DFT results

## isolated neutral Br–Zr atom pair, lowest state found, referenced to the free atoms
scalar-relativistic MP2 results
remark: not checked against measurements
interaction energy ΔE$_{int}$ at 1.5 Å: 21.51 eV
interaction energy ΔE$_{int}$ at 1.6 Å: 12.67 eV
interaction energy ΔE$_{int}$ at 1.8 Å: 2.679 eV

## isolated neutral V–Zn atom pair, lowest state found, referenced to the free atoms
scalar-relativistic r2SCAN results
remark: not checked against measurements; r2SCAN's free V atom has a configuration that isn't the lowest in CCSD(T)
interaction energy ΔE$_{int}$ at 0.9 Å: 135.1 eV
interaction energy ΔE$_{int}$ at 1 Å: 86.20 eV
interaction energy ΔE$_{int}$ at 1.1 Å: 55.13 eV
interaction energy ΔE$_{int}$ at 1.2 Å: 35.57 eV
interaction energy ΔE$_{int}$ at 1.3 Å: 23.32 eV
interaction energy ΔE$_{int}$ at 1.4 Å: 15.49 eV

## an isolated pair of neutral Ga and Te atoms, lowest electronic state found, relative to the separate atoms
scalar-relativistic ωB97M-V results
remark: not checked against measurements
interaction energy ΔE$_{int}$ at 1.4 Å: 29.14 eV
interaction energy ΔE$_{int}$ at 1.5 Å: 18.33 eV
interaction energy ΔE$_{int}$ at 1.6 Å: 11.01 eV
interaction energy ΔE$_{int}$ at 1.8 Å: 2.703 eV
interaction energy ΔE$_{int}$ at 2 Å: -0.932 eV
interaction energy ΔE$_{int}$ at 2.2 Å: -2.300 eV

## isolated neutral In–Te atom pair, lowest state found, referenced to the free atoms
scalar-relativistic PBE0 results
remark: not checked against measurements
interaction energy ΔE$_{int}$ at 2.4 Å: -2.391 eV

## isolated neutral V–Ge atom pair, lowest state found, referenced to the free atoms
scalar-relativistic Hartree-Fock results
remark: not checked against measurements
interaction energy ΔE$_{int}$ at 0.25 Å: 7946.0 eV
interaction energy ΔE$_{int}$ at 0.3 Å: 5160.0 eV
interaction energy ΔE$_{int}$ at 0.35 Å: 3545.6 eV
interaction energy ΔE$_{int}$ at 0.4 Å: 2516.9 eV
interaction energy ΔE$_{int}$ at 0.45 Å: 1743.6 eV
interaction energy ΔE$_{int}$ at 0.5 Å: 1236.2 eV

## isolated neutral Zn–Mo atom pair, lowest state found, referenced to the free atoms
scalar-relativistic PBE0 results
remark: not checked against measurements
interaction energy ΔE$_{int}$ at 0.3 Å: 8045.2 eV
interaction energy ΔE$_{int}$ at 0.35 Å: 5416.9 eV
interaction energy ΔE$_{int}$ at 0.4 Å: 3750.9 eV
interaction energy ΔE$_{int}$ at 0.45 Å: 2676.8 eV
interaction energy ΔE$_{int}$ at 0.5 Å: 1971.5 eV
interaction energy ΔE$_{int}$ at 0.6 Å: 1056.7 eV

## isolated neutral Co–Kr atom pair, lowest state found, referenced to the free atoms
scalar-relativistic MP2 results
remark: not checked against measurements
interaction energy ΔE$_{int}$ at 0.8 Å: 298.7 eV
interaction energy ΔE$_{int}$ at 0.9 Å: 174.0 eV
interaction energy ΔE$_{int}$ at 1 Å: 105.8 eV
interaction energy ΔE$_{int}$ at 1.1 Å: 66.49 eV
interaction energy ΔE$_{int}$ at 1.2 Å: 42.05 eV
interaction energy ΔE$_{int}$ at 1.3 Å: 26.63 eV

## isolated neutral Li–Ni atom pair, lowest state found, referenced to the free atoms
scalar-relativistic CCSD(T) results
remark: not checked against measurements; less sure, as one determinant describes the pair poorly
interaction energy ΔE$_{int}$ at 1 Å: 11.67 eV
interaction energy ΔE$_{int}$ at 1.1 Å: 7.217 eV
interaction energy ΔE$_{int}$ at 1.2 Å: 4.630 eV
interaction energy ΔE$_{int}$ at 1.3 Å: 2.921 eV

## an isolated pair of neutral Mn and W atoms, lowest electronic state found, relative to the separate atoms
scalar-relativistic Hartree-Fock results
remark: not checked against measurements
interaction energy ΔE$_{int}$ at 0.7 Å: 682.1 eV
interaction energy ΔE$_{int}$ at 0.8 Å: 381.0 eV
interaction energy ΔE$_{int}$ at 0.9 Å: 220.1 eV

## isolated neutral In–Pb atom pair, lowest state found, referenced to the free atoms
scalar-relativistic Hartree-Fock results
remark: not checked against measurements
interaction energy ΔE$_{int}$ at 0.9 Å: 552.0 eV
interaction energy ΔE$_{int}$ at 1 Å: 355.2 eV
interaction energy ΔE$_{int}$ at 1.1 Å: 230.8 eV

## an isolated pair of neutral Ar and Sc atoms, lowest electronic state found, relative to the separate atoms
scalar-relativistic MP2 results
remark: not checked against measurements
interaction energy ΔE$_{int}$ at 1.8 Å: 5.354 eV
interaction energy ΔE$_{int}$ at 2 Å: 2.628 eV
interaction energy ΔE$_{int}$ at 2.2 Å: 1.347 eV
interaction energy ΔE$_{int}$ at 2.4 Å: 0.755 eV
interaction energy ΔE$_{int}$ at 2.6 Å: 0.468 eV
interaction energy ΔE$_{int}$ at 2.8 Å: 0.307 eV

## isolated neutral S–Hf atom pair, lowest state found, referenced to the free atoms
scalar-relativistic MP2 results
remark: not checked against measurements; lacks spin-orbit coupling, which matters here; less sure, as one determinant describes the pair poorly
interaction energy ΔE$_{int}$ at 1 Å: 121.8 eV
interaction energy ΔE$_{int}$ at 1.1 Å: 76.74 eV

## isolated neutral Zn–Tl atom pair, lowest state found, referenced to the free atoms
scalar-relativistic PBE0 results
remark: not checked against measurements; lacks spin-orbit coupling, which matters here
interaction energy ΔE$_{int}$ at 1.8 Å: 6.333 eV
interaction energy ΔE$_{int}$ at 2 Å: 2.545 eV
interaction energy ΔE$_{int}$ at 2.2 Å: 0.852 eV
interaction energy ΔE$_{int}$ at 2.4 Å: 0.106 eV
interaction energy ΔE$_{int}$ at 2.6 Å: -0.197 eV

## isolated neutral Se–Ru atom pair, lowest state found, referenced to the free atoms
scalar-relativistic Hartree-Fock results
remark: not checked against measurements
interaction energy ΔE$_{int}$ at 1.3 Å: 45.12 eV
interaction energy ΔE$_{int}$ at 1.4 Å: 28.53 eV
interaction energy ΔE$_{int}$ at 1.5 Å: 17.79 eV
interaction energy ΔE$_{int}$ at 1.6 Å: 10.82 eV
interaction energy ΔE$_{int}$ at 1.8 Å: 3.302 eV
interaction energy ΔE$_{int}$ at 2 Å: 0.265 eV

## an isolated pair of neutral Cd and Xe atoms, lowest electronic state found, relative to the separate atoms
scalar-relativistic LDA results
remark: not checked against measurements
interaction energy ΔE$_{int}$ at 3.75 Å: -0.062 eV

## isolated neutral Ga–Tc atom pair, lowest state found, referenced to the free atoms
scalar-relativistic LDA results
remark: not checked against measurements
interaction energy ΔE$_{int}$ at 0.7 Å: 599.0 eV
interaction energy ΔE$_{int}$ at 0.8 Å: 354.9 eV
interaction energy ΔE$_{int}$ at 0.9 Å: 219.4 eV
interaction energy ΔE$_{int}$ at 1 Å: 137.9 eV
interaction energy ΔE$_{int}$ at 1.1 Å: 87.00 eV
interaction energy ΔE$_{int}$ at 1.2 Å: 54.94 eV